DFT results

We ran hybrid DFT (HSE06) on the neutral strontium vacancy (VSr) (9-fold site) in Sr2LaCoMnO7 in I4mm (supercell size: 48 atoms) and found that its electronic DOS in a window of about ±0.4 eV centered on the Fermi energy is 0.012 states/eV per atom and its maximum atom-resolved spin moment is 2.716 μ_B.

When a neutral lithium interstitial (Li_i) in titanium tantalum vanadium oxide TiTaV2O6 in R3 (supercell size: 40 atoms) is calculated with r²SCAN+rVV10, the electronic DOS in a window of about ±0.4 eV centered on the Fermi energy is 0.301 states/eV per atom, the spin polarisation in the vicinity of the Fermi level is -14.72 %, the M_tot per cell is 19 μ_B and the maximum atom-resolved spin moment is 2.102 μ_B.

When tungsten incorporated on the chromium sublattice (WCr) in chromium gallium carbide MAX phase (1 out of 16) is calculated with HSE03, the electronic DOS in a window of about ±0.4 eV centered on the Fermi energy is 0.445 states/eV per atom.

We ran hybrid DFT (HSE06) on calcium incorporated on the magnesium sublattice (CaMg) in intermetallic Ba2MgAg2 in P4/mbm (1 out of 6) and found that its electronic DOS in a window of about ±0.4 eV centered on the Fermi energy is 0.615 states/eV per atom.

We ran SOGGA on the hafnium germanide Hf3Ge2 in P4/mbm and found that its electronic DOS in a window of about ±0.4 eV centered on the Fermi energy is 0.644 states/eV per atom.

We ran DFT-PBEsol on intermetallic Ti3In in Cmcm and found that its electronic DOS in a window of about ±0.4 eV centered on the Fermi energy is 1.244 states/eV per atom.

When a neutral boron interstitial (B_i) in intermetallic Ti2Ni3Cu3 in R32 (supercell size: 32 atoms) is calculated with DFT (LDA), the electronic DOS in a window of about ±0.4 eV centered on the Fermi energy is 0.466 states/eV per atom.

When intermetallic VAu7Cu8 in Fmmm (near pair) is calculated with DFT-PBEsol, the electronic DOS in a window of about ±0.4 eV centered on the Fermi energy is 0.416 states/eV per atom.